According to HSE, V_O with added S near the a-HfO₂/a-In₂O₃ interface (0.6 Å into the a-In₂O₃ from interface 1) (remark: one site in one model; a lower state of another sort isn't counted; a lower structure may be missing; the passivant doesn't stay bonded at the defect; includes a wider rearrangement of the stack; not checked against measurements) has an energy required to remove the S atom to a free atom, with the Fermi level at the VBM of amorphous In₂O₃ of 10.32 eV and a binding energy E_b referenced to an isolated S atom, positive for a bound state, for the Fermi level at the middle of the amorphous In₂O₃ band gap of 6.25 eV.